{"compound": "zinc titanium nitride", "space_group": "I4̄2d, #122", "system": "carriers: electrons", "method": "HSE06 with spin-orbit coupling where it matters, over all directions", "me* [m_0]": 0.69}
{"compound": "CuFeO₅Sc₂", "space_group": "P6̄m2, #187", "method": "r2SCAN+U, without spin-orbit coupling, over all directions", "me* [m_0]": 2.82}